DFT results

- amorphous GaZnO_x (Ga/Zn = 1/1), O atom (neighbours Ga at 1.88 Å (which has 4 O), Ga at 1.89 Å (4 O), Zn at 1.92 Å (4 O)), defect-free, quenched sample 6, 1 eV broadening, energy scale calibrated to ZnO's measured peak: LAK with a full core hole on r²SCAN geometries (remark: such values missed their lab check; a learned potential made the glass) rising-edge energy at 0.25 Mb in the O K-edge absorption spectrum 532.74 eV, center of gravity of the O K-edge absorption from 528 to 548 eV 538.78 eV, X-ray absorption peak energy E<sub>p</sub> (O K edge, 1st of 3 peaks) 534.4 eV, O K-edge absorption peak energy (2nd of 3 peaks) 537.5 eV, E<sub>peak</sub> (O K-edge absorption, peak 3 of 3) 540.9 eV
- amorphous In-Ga-Zn oxide (In:Ga:Zn = 4:1:1), O atom (neighbours Zn at 2.02 Å (which has 5 O), Zn at 2.03 Å (5 O), In at 2.11 Å (5 O), In at 2.26 Å (6 O)), defect-free, quenched sample 7, 1 eV broadening, energy scale calibrated to ZnO's measured peak: r²SCAN with half a core hole (remark: such values missed their lab check; a learned potential made the glass) rising-edge energy at 0.25 Mb in the O K-edge absorption spectrum 531.57 eV, center of gravity of the O K-edge absorption from 528 to 548 eV 538.69 eV, X-ray absorption peak energy E<sub>p</sub> (O K edge, 1st of 4 peaks) 534.1 eV, O K-edge absorption peak energy (2nd of 4 peaks) 537.0 eV, E<sub>peak</sub> (O K-edge absorption, peak 3 of 4) 539.8 eV, X-ray absorption peak energy E<sub>p</sub> (O K edge, 4th of 4 peaks) 545.7 eV